## TlNbSe₃ (Cmc2₁)
r²SCAN+rVV10 results
density: 6.95 g/cm³
energy above competing phases: 51 meV/atom
cohesive energy: 4.17 eV/atom

## nickel dioxide (NiO₂) (C2/m), gap: G0W0, wavelength: 365, period: 100, width: 30, height: 150
Meep, on r²SCAN with the gap of G0W0@r²SCAN results
wire-grid extinction ratio at 365 nm: 36.5 dB
wire-grid transmittance at 365 nm: 64 %